DFT results

A neutral I vacancy in hexagonal lithium iodide (under -1.2% of biaxial strain in the (0001) plane, 36-atom cell) was studied in DFT-PBE, where its mean radial displacement of the defect's first coordination shell (positive outward) equals -0.230 Å and its maximum host-atom displacement equals 0.243 Å.
Within WC, Pb2HfZrS6 in Pmc2_1 is found to have a conduction-band effective mass of 0.65 m₀.
Within DFT-r2SCAN, the (100) facet of TiIrSi2 in Pmn2_1 (3.9 Å film) is found to have a work function of 4.76 eV.
Within PBE+D3(BJ), a two-dimensional (2D) nanosheet of BiSbTe3 in R3m (3 layers) (remark: doubtful) is found to have a CBM depth below vacuum of 4.35 eV.
Se-site Cl (next to 3 Ta) in TaMoSe4 in P-6m2 (1 in 16) was studied in PBE+D3(BJ), where its density of states N(E) averaged over approximately E_F ± 0.4 eV equals 0.266 states/eV per atom.
A sheet of Y2GeI2 in R-3m (3 layers) was studied in PBE+D3(BJ) (remark: doubtful: the gap is so narrow that the bands may be crossed or inverted), where its calculated E_gap equals 0.10 eV.
The (100) facet of CsAuO in Cmcm (8.7 Å film) was studied in MACE-MPA-0 (machine-learned potential), where its E_surf equals 0.24 J m-2.
Within DFT-r2SCAN, the (0001) surface of ScAu3 in P63/mmc (7.2 Å film) (remark: doubtful) is found to have a density of states N(E) averaged over approximately E_F ± 0.2 eV of 0.583 states/eV per atom.
Al substituting for Si (site 2 of 2) in HfSiC2 in P3m1 (1 in 8) was studied in DFT-PBEsol (remark: doubtful), where its net spin magnetisation per cell equals 0.313 Bohr magnetons and its highest spin magnetic moment among all atomic sites equals 0.055 Bohr magnetons.
The (010) surface of orthorhombic CsPbBr3 in Pnma (9.1 Å film) was studied in DFT-HSE06, where its CBM depth below vacuum equals 2.37 eV.
Ti-site Ta (site 3 of 3) in Ti3VAl2C2 in P3m1 (1 in 12) was studied in DFT-r2SCAN, where its lattice parameter a equals 3.007 Å, its c equals 13.60 Å, its average nearest-neighbor distance at the 3-coordinate dopant site equals 2.136 Å and its change in cell volume per atom equals 0.249 %.
The (001) facet of ZrSi2-type hafnium digermanide (9.4 Å film) was studied in DFT-PBE (remark: doubtful: it includes the strain energy of another functional's geometry), where its E_surf equals 1.08 J m-2.
The (100) facet of MgAlB4 in Immm (9.1 Å film) was studied in DFT-r2SCAN, where its density of states N(E) averaged over approximately E_F ± 0.2 eV equals 0.162 states/eV per atom.
P substituting for Se (6-fold site) in a sheet of Bi3Se4 (1 in 16) was studied in DFT-r2SCAN (remark: doubtful), where its work function equals 4.64 eV.
Within r2SCAN+D3(BJ), Se-site As (next to 2 Ge and 1 Sn) in SnGeSe4 in P2/m (1 in 16) is found to have a lattice parameter a of 6.056 Å, a cell parameter along the b axis of 4.038 Å, a c of 6.295 Å, an average nearest-neighbor distance at the 3-coordinate dopant site of 2.581 Å and a change in cell volume per atom of 4.412 %.
Within DFT-PBEsol, vanadium-site Cr in rutile vanadium(IV) oxide (1 in 8) is found to have a substitution energy of 1.27 eV.